Calculated properties

I-42d ZnGeP2(100) on Pnma NaMgF3(010) was studied in r2SCAN+rVV10 with HSE06 band edges, where its valence-band offset (film minus the substrate) equals 5.17 eV and its conduction-band offset (film minus the substrate) equals -2.57 eV.

P42/nmc HfO2(001) on R-3 MgTiO3(10-14), fit 3 was studied in r2SCAN+rVV10 with HSE06 band edges, where its valence-band offset (film minus the substrate) equals -0.382 eV and its conduction-band offset (film minus the substrate) equals 0.656 eV.

Within r2SCAN+rVV10 with HSE06 band edges, a CaZn2P2(10-11)/As2Te3(001) junction is found to have a valence-band offset (film minus the substrate) of 0.429 eV and a conduction-band offset (film minus the substrate) of 1.26 eV.

Within r2SCAN+rVV10 with HSE06 band edges, a MgS(100)/tetragonal BaTiO3(100) junction is found to have a valence-band offset (film minus the substrate) of 1.66 eV and a conduction-band offset (film minus the substrate) of 2.21 eV.